{"formula": "Cs2MgI2Br2", "sg": "I4/mmm", "xc": "DFT-PBEsol", "hole effective mass (harmonic mean over directions) [m_e]": 1.450, "Hill shear modulus [GPa]": 6.07, "E_VRH [GPa]": 16.07, "elastic modulus C11 [GPa]": 30.43, "elastic modulus C12 [GPa]": 11.46, "elastic modulus C13 [GPa]": 6.95}
{"formula": "Au2CdGeSe2S2", "sg": "P1", "xc": "PBEsol+U", "hole effective mass (harmonic mean over directions) [m_e]": 0.685}
{"formula": "YCdInO4", "sg": "R3m", "xc": "DFT-r2SCAN", "hole effective mass (harmonic mean over directions) [m_e]": 1.903}
{"formula": "RbTlAu2I4", "sg": "I222", "xc": "DFT-PBEsol", "hole effective mass (harmonic mean over directions) [m_e]": 2.185, "Hill shear modulus [GPa]": 3.03, "E_VRH [GPa]": 8.32, "ν_VRH": 0.372, "v_L (polycrystal) [km s⁻¹]": 1.509, "polycrystalline transverse sound velocity [km s⁻¹]": 0.681}
{"formula": "SnGe2Si6C", "sg": "Cm", "xc": "TASK", "hole effective mass (harmonic mean over directions) [m_e]": 0.196}
{"formula": "Ba2ZnNAs", "sg": "P21/m", "xc": "PBEsol+D3(BJ)", "remark": "doubtful", "hole effective mass (harmonic mean over directions) [m_e]": 0.234}
{"formula": "Cu2ZnGeS3Te", "sg": "Cm", "xc": "SCAN", "hole effective mass (harmonic mean over directions) [m_e]": 0.272}
{"formula": "RbKAlF5", "sg": "Pmmm", "xc": "DFT-PBEsol", "remark": "doubtful", "hole effective mass (harmonic mean over directions) [m_e]": 4.514}
{"formula": "Ba2SmZrO6", "sg": "C2/m", "xc": "DFT-PBEsol", "remark": "doubtful: the gap is so narrow that the bands may be inverted", "hole effective mass (harmonic mean over directions) [m_e]": 5.528}
{"formula": "ordered SiS0.5Te1.5", "sg": "Cm", "xc": "SCAN+rVV10", "hole effective mass (harmonic mean over directions) [m_e]": 1.248}
{"formula": "NbPtGa", "sg": "F-43m", "xc": "LDA (VWN)", "remark": "doubtful", "hole effective mass (harmonic mean over directions) [m_e]": 0.167}
{"formula": "Al2CO", "sg": "I-42d", "xc": "DFT (LDA)", "hole effective mass (harmonic mean over directions) [m_e]": 1.292, "relative energy vs. the P-4m2 polymorph [meV atom⁻¹]": 0.08}